Formula	Symmetry	Case	Method	Remark	Computed band gap [eV]	experimental value
orthorhombic monostrontium ruthenate	-	uniaxial strain ∥ [001]: -1%	PBE	-	0.00	unstrained SrRuO3 (Pnma): band gap = 0 eV (a metal, no gap)
trigonal Ag7 In3	P3m1, #156	biaxial ε∥ = -2.25%, (0001) plane	LDA (VWN)	-	0.00	-
trigonal Ga3 In1 Se4	P3m1, #156	biaxial ε∥ = -0.5%, (0001) plane	HSE06@PBE	-	1.35	-
GdGa2AlO6	R3	on the lattice of InGa2AlO6	HSE06	-	5.26	-
orthorhombic Cu1 Ge3 Te4	Cmmm, #65	+1.6% [001] uniaxial strain, lateral dimensions fixed	LDA	-	0.00	-
monoclinic Ca1 Cd1 O4 Sn2	Pm, #6	-	HSE06@PBE	-	1.54	-
orthorhombic strontium difluoride	Pnma, #62	-	PBE0@PBE	-	9.89	-
trigonal Ga1 In1 Se1 Te1	P3m1, #156	-	PBE+D3(BJ)	doubtful: the gap is so narrow that the bands may be crossed or inverted	0.06	-
ZrVSi4	F222	-	PBE	-	0.00	-
trigonal Ge1 Si3	P3m1, #156	biaxial ε∥ = +1.2%, (0001) plane	PBE0	-	1.61	-
VO	R-3m	+0.5% uniaxial strain along [0001]	PBE	-	0.76	-
monoclinic Al3 As3 In1 P1	Pm, #6	uniaxial strain ∥ [001]: -2.4%	PBE0	-	2.57	-
trigonal Al5 B1 N6	P3m1, #156	-	PBE0@PBE	-	6.24	-
cubic cadmium(II) sulfide	F-43m, #216	at p = 1 GPa	PBE	-	1.08	CdS (sphalerite, F-43m) at ambient pressure: band gap = 2.42 eV (298 K)
Ge3N4	I-43d	-2.4% uniaxial strain along [110]	HSE06@PBE	-	3.36	-
monoclinic caesium hydrogen sulfate	P2_1/c, #14	-	PBEsol	-	5.65	-
monoclinic Cd1 O8 W2 Zn1	P2, #3	-	PBEsol	-	2.86	-
Ga5P4As	I-4m2	on the lattice of In5P4As	LAK	-	0.21	unstrained GaP0.8As0.2 (alloy, F-43m): band gap = 2.06 eV (polycrystal, indirect, photovoltaic and luminescence)
cubic elemental cerium	Fm-3m, #225	initially FCC	SCAN	-	0.00	Ce (β, hexagonal, P63/mmc): band gap = 0 eV (metallic, no gap)
hexagonal In1 Sn1	P6_3/mmc, #194	biaxial ε∥ = +0.5%, (11-20) plane	LDA	-	0.00	unstrained In1 Sn1 (phase not stated): band gap = 0 eV (a metal, no gap)
monoclinic Ge2 O8 Si1 Sn1	C2/m, #12	-	LDA	-	2.17	-
HgBr2	-	sheet	r2SCAN	-	2.52	-
Cd3Mg3S5Te	P3m1	+2.25% shear strain between [0001] and [1-100]	PBE0@PBE	-	1.69	-
monoclinic Al1 B1 N2	Cm, #8	biaxial ε∥ = +1.6%, (100) plane	HSE06@PBE	-	4.03	-